DFT results

Q: What does r2SCAN+rVV10 give for Mg3WN4 [Pmn21]?
A: The ΔEf is -1.10 eV atom⁻¹.